Simulation summary

With r²SCAN, we obtain for Co3 Ga16 Gd4 [P4/mmm] a d(log moment)/d(log volume) of 0.10 and a bulk modulus of 94.4 GPa. With r²SCAN, we obtain for GdAgS2 [P41212] a d(log moment)/d(log volume) of 0.02 and a bulk modulus of 46.4 GPa. Calculations on Ni1 Pd1 V1 [C2/m] with r²SCAN yield a d(log moment)/d(log volume) of 7.19 and a bulk modulus of 192 GPa. Calculations on Co3Ni2Pt2 [C2/m] with r²SCAN yield a d(log moment)/d(log volume) of 0.52 and a bulk modulus of 219 GPa.